Simulation summary

## bare amorphous HfO2, MoO2Cl2 adsorbed, 1.19 nm² cell
transition-state theory on rev-vdW-DF2//r²SCAN+rVV10 results
remark: this method missed its lab check on desorption; one patch of a glass that a learned potential made
Arrhenius activation energy of molecular desorption at 250 °C: 2.52 eV
base-10 logarithm of the rate constant for desorption of the intact molecule in s⁻¹ at 150 °C: -12.0
base-10 logarithm of the rate constant for desorption of the intact molecule in s⁻¹ at 250 °C: -6.2
base-10 logarithm of the rate constant for desorption of the intact molecule in s⁻¹ at 350 °C: -2.4
base-10 logarithm of the rate constant for desorption of the intact molecule in s⁻¹ at 450 °C: 0.4

## bare tungsten(110), (cyclopentadienyl)trimethoxohafnium adsorbed on a full inhibitor layer of butanethiol (bound by BuSH → C4H9* + S* + ½ H2; 2.7 per nm²), simulation cell cross-section 1.48 nm²
transition-state theory on rev-vdW-DF2//r²SCAN+rVV10 results
remark: not checked against measurements; with estimated vibrations
Arrhenius activation energy of molecular desorption at 250 °C: 0.64 eV
base-10 logarithm of the rate constant for desorption of the intact molecule in s⁻¹ at 150 °C: 10.6
base-10 logarithm of the rate constant for desorption of the intact molecule in s⁻¹ at 250 °C: 12.1
base-10 logarithm of the rate constant for desorption of the intact molecule in s⁻¹ at 350 °C: 13.1

## amorphous Al2O3 with 7.2 OH per nm², Mo(C6H6)2 adsorbed on a full inhibitor layer of aniline (bound by aniline + OH* → C6H6N* + H2O; 4.5 per nm²), less one molecule per cell,, 1.11 nm² cell
transition-state theory on optB88-vdW//r²SCAN+rVV10 results
remark: not checked against measurements; a structure isn't fully relaxed; one patch of a glass that a learned potential made; the slab has a lower form; with estimated vibrations
Arrhenius activation energy of molecular desorption at 250 °C: 0.72 eV
base-10 logarithm of the rate constant for desorption of the intact molecule in s⁻¹ at 150 °C: 7.9
base-10 logarithm of the rate constant for desorption of the intact molecule in s⁻¹ at 250 °C: 9.5
base-10 logarithm of the rate constant for desorption of the intact molecule in s⁻¹ at 350 °C: 10.6

## bare ruthenium(0001), CF3COOH adsorbed, simulation cell cross-section 1.01 nm²
transition-state theory on r²SCAN+rVV10 results
Arrhenius activation energy of molecular desorption at 250 °C: 1.36 eV
log10 of the pre-exponential factor for molecular desorption in s⁻¹ at 250 °C: 18.3
base-10 logarithm of the rate constant for desorption of the intact molecule in s⁻¹ at 150 °C: 2.0
base-10 logarithm of the rate constant for desorption of the intact molecule in s⁻¹ at 250 °C: 5.2
base-10 logarithm of the rate constant for desorption of the intact molecule in s⁻¹ at 350 °C: 7.3
base-10 logarithm of the rate constant for desorption of the intact molecule in s⁻¹ at 450 °C: 8.7

## amorphous TiO2 with 4.1 OH/nm², HfCl4 adsorbed on a full inhibitor layer of butylphosphonic acid (bound by BuPO3H2 + OH* → PC4H10O3* + H2O; 3.4 per nm²), less one molecule per cell,, simulation cell cross-section 1.46 nm²
transition-state theory on r²SCAN+rVV10 results
remark: not checked against measurements; a better pose may have been missed; one patch of a glass that a learned potential made; the reference layer relaxed to a lower form; with estimated vibrations
Arrhenius activation energy of molecular desorption at 250 °C: 1.35 eV
log10 of the pre-exponential factor for molecular desorption in s⁻¹ at 250 °C: 17.2
base-10 logarithm of the rate constant for desorption of the intact molecule in s⁻¹ at 150 °C: 1.1
base-10 logarithm of the rate constant for desorption of the intact molecule in s⁻¹ at 250 °C: 4.2
base-10 logarithm of the rate constant for desorption of the intact molecule in s⁻¹ at 350 °C: 6.3

## amorphous Ta2O5 with 4.7 OH per nm², H2O adsorbed on a full inhibitor layer of acetic acid (bound by AcOH + OH* → C2H3O2* + H2O; 3.9 per nm²), 1.27 nm² cell
transition-state theory on optB88-vdW//r²SCAN+rVV10 results
remark: r2SCAN+rVV10 missed its lab check on layers' densities and losses; includes a rearrangement of the surface; one patch of a glass that a learned potential made; the reference surface relaxed to a lower form; the slab has a lower form
Arrhenius activation energy of molecular desorption at 250 °C: 1.02 eV
base-10 logarithm of the rate constant for desorption of the intact molecule in s⁻¹ at 150 °C: 5.2
base-10 logarithm of the rate constant for desorption of the intact molecule in s⁻¹ at 250 °C: 7.5
base-10 logarithm of the rate constant for desorption of the intact molecule in s⁻¹ at 350 °C: 9.1
base-10 logarithm of the rate constant for desorption of the intact molecule in s⁻¹ at 450 °C: 10.2

## hydroxylated monoclinic ZrO2(-111), with 4.5 bridging OH per nm², methoxo(methyl)bis(methylcyclopentadienyl)hafnium adsorbed, 1.33 nm² cell
transition-state theory on HSE06-D3(BJ)//r²SCAN+rVV10 results
remark: not checked against measurements; includes a rearrangement of the surface
Arrhenius activation energy of molecular desorption at 250 °C: 1.78 eV
base-10 logarithm of the rate constant for desorption of the intact molecule in s⁻¹ at 150 °C: 0.4
base-10 logarithm of the rate constant for desorption of the intact molecule in s⁻¹ at 250 °C: 4.5
base-10 logarithm of the rate constant for desorption of the intact molecule in s⁻¹ at 350 °C: 7.2
base-10 logarithm of the rate constant for desorption of the intact molecule in s⁻¹ at 450 °C: 9.1

## bare copper(111), bis(ethylcyclopentadienyl)ruthenium adsorbed on a full inhibitor layer of diethyl sulfide (bound by Et2S → C4H9S* + ½ H2; 2.7 per nm²), simulation cell cross-section 1.48 nm²
transition-state theory on r²SCAN+rVV10 results
remark: not checked against measurements; with estimated vibrations
Arrhenius activation energy of molecular desorption at 250 °C: 0.54 eV
log10 of the pre-exponential factor for molecular desorption in s⁻¹ at 250 °C: 18.2
base-10 logarithm of the rate constant for desorption of the intact molecule in s⁻¹ at 150 °C: 11.8
base-10 logarithm of the rate constant for desorption of the intact molecule in s⁻¹ at 250 °C: 13.0

## amorphous Si3N4 with 4.3 NH2 and 4.3 NH per nm², tricarbonyl(1,3-cyclohexadiene)ruthenium adsorbed on a full inhibitor layer of acetic acid (bound by AcOH + NH2* → C2H3O2* + NH3; 4.3 per nm²), less one molecule per cell,, 1.16 nm² cell
transition-state theory on r²SCAN+rVV10 results
remark: not checked against measurements; one patch of a glass that a learned potential made; the slab has a lower form; with estimated vibrations
Arrhenius activation energy of molecular desorption at 250 °C: 0.69 eV
log10 of the pre-exponential factor for molecular desorption in s⁻¹ at 250 °C: 18.1
base-10 logarithm of the rate constant for desorption of the intact molecule in s⁻¹ at 150 °C: 9.8
base-10 logarithm of the rate constant for desorption of the intact molecule in s⁻¹ at 250 °C: 11.4
base-10 logarithm of the rate constant for desorption of the intact molecule in s⁻¹ at 350 °C: 12.4

## amorphous SiO2 with 4.1 OH/nm², Mo(CO)6 adsorbed on a full inhibitor layer of butanoic acid (bound by nPrCOOH + OH* → C4H7O2* + H2O; 3.4 per nm²), simulation cell cross-section 1.45 nm²
transition-state theory on r²SCAN+rVV10 results
remark: not checked against measurements; one patch of a glass that a learned potential made; the slab has a lower form; with estimated vibrations
Arrhenius activation energy of molecular desorption at 250 °C: 0.43 eV
log10 of the pre-exponential factor for molecular desorption in s⁻¹ at 250 °C: 16.4
base-10 logarithm of the rate constant for desorption of the intact molecule in s⁻¹ at 150 °C: 11.3
base-10 logarithm of the rate constant for desorption of the intact molecule in s⁻¹ at 250 °C: 12.3
base-10 logarithm of the rate constant for desorption of the intact molecule in s⁻¹ at 350 °C: 12.9

## bare TiN(100), tricarbonyl(trimethylenemethane)ruthenium adsorbed on a full inhibitor layer of benzenethiol (bound by PhSH → C6H5S* + ½ H2; 2.8 per nm²), less one molecule per cell,, 1.78 nm² cell
transition-state theory on rev-vdW-DF2//r²SCAN+rVV10 results
remark: not checked against measurements; its electronic state is in doubt; with estimated vibrations
Arrhenius activation energy of molecular desorption at 250 °C: 0.88 eV
base-10 logarithm of the rate constant for desorption of the intact molecule in s⁻¹ at 150 °C: 8.8
base-10 logarithm of the rate constant for desorption of the intact molecule in s⁻¹ at 250 °C: 10.9
base-10 logarithm of the rate constant for desorption of the intact molecule in s⁻¹ at 350 °C: 12.2

## bare cobalt(0001), MoO2Cl2 adsorbed on a full inhibitor layer of butanethiol (bound by BuSH → C4H9S* + ½ H2; 6.1 per nm²), less one molecule per cell,, simulation cell cross-section 1.47 nm²
transition-state theory on optB88-vdW//r²SCAN+rVV10 results
remark: not checked against measurements; with estimated vibrations
Arrhenius activation energy of molecular desorption at 400 °C: 1.71 eV
base-10 logarithm of the rate constant for desorption of the intact molecule in s⁻¹ at 250 °C: 0.7
base-10 logarithm of the rate constant for desorption of the intact molecule in s⁻¹ at 400 °C: 4.4
base-10 logarithm of the rate constant for desorption of the intact molecule in s⁻¹ at 550 °C: 6.7

## bare molybdenum(110), acetic acid adsorbed, simulation cell cross-section 1.12 nm²
transition-state theory on rev-vdW-DF2//r²SCAN+rVV10 results
remark: this method missed its lab check on desorption; the adsorbed molecule has a nearly broken bond
Arrhenius activation energy of molecular desorption at 250 °C: 1.65 eV
base-10 logarithm of the rate constant for desorption of the intact molecule in s⁻¹ at 150 °C: -1.0
base-10 logarithm of the rate constant for desorption of the intact molecule in s⁻¹ at 250 °C: 2.8
base-10 logarithm of the rate constant for desorption of the intact molecule in s⁻¹ at 350 °C: 5.3
base-10 logarithm of the rate constant for desorption of the intact molecule in s⁻¹ at 450 °C: 7.1

## wurtzite-structure (B4) CoO(0001) with 5.7 bridging OH per nm², standing in for the native oxide of cobalt, bis(ethylcyclopentadienyl)ruthenium adsorbed on a full inhibitor layer of acetylacetone (enol) (bound by Hacac + OH* → C5H7O2* + H2O; 2.8 per nm²), simulation cell cross-section 1.40 nm²
transition-state theory on HSE06-D3(BJ)//r²SCAN+rVV10 results
remark: not checked against measurements; with estimated vibrations
Arrhenius activation energy of molecular desorption at 250 °C: 0.64 eV
base-10 logarithm of the rate constant for desorption of the intact molecule in s⁻¹ at 150 °C: 10.6
base-10 logarithm of the rate constant for desorption of the intact molecule in s⁻¹ at 250 °C: 12.1
base-10 logarithm of the rate constant for desorption of the intact molecule in s⁻¹ at 350 °C: 13.1

## bare Pnma-NiSi(010) (b < a, c), HfCl4 adsorbed on a full inhibitor layer of (dimethylamino)trimethylsilane (bound by SiMe3(NMe2) → SiC5H14N* + ½ H2; 0.9 per nm²), simulation cell cross-section 1.13 nm²
transition-state theory on r²SCAN+rVV10 results
remark: not checked against measurements; the slab has a lower form; with estimated vibrations
Arrhenius activation energy of molecular desorption at 250 °C: 1.69 eV
log10 of the pre-exponential factor for molecular desorption in s⁻¹ at 250 °C: 18.0
base-10 logarithm of the rate constant for desorption of the intact molecule in s⁻¹ at 150 °C: -2.1
base-10 logarithm of the rate constant for desorption of the intact molecule in s⁻¹ at 250 °C: 1.7
base-10 logarithm of the rate constant for desorption of the intact molecule in s⁻¹ at 350 °C: 4.3

## bare TiSi2(001) in the C54 phase, MoCl5 adsorbed on a full inhibitor layer of acetylacetone (enol) (bound by Hacac → C5H7O2* + H*; 2.6 per nm²), less one molecule per cell,, simulation cell cross-section 1.57 nm²
transition-state theory on rev-vdW-DF2//r²SCAN+rVV10 results
remark: not checked against measurements; the slab has a lower form; with estimated vibrations
Arrhenius activation energy of molecular desorption at 400 °C: 5.27 eV
base-10 logarithm of the rate constant for desorption of the intact molecule in s⁻¹ at 250 °C: -31.4
base-10 logarithm of the rate constant for desorption of the intact molecule in s⁻¹ at 400 °C: -20.1
base-10 logarithm of the rate constant for desorption of the intact molecule in s⁻¹ at 550 °C: -12.9